Computed values

Compound  Symmetry  Functional  Volume [Å³/atom]
Al₂SiTe  I4̄2d  HSE  26.4